Computed values

At the r2SCAN+U level, Na2Tl3PuO6 (sodium thallium plutonium oxide) (C2/m, no. 12) shows an unsigned on-site spin magnetic moment (Pu, w/ SOC) of 1.15 μB.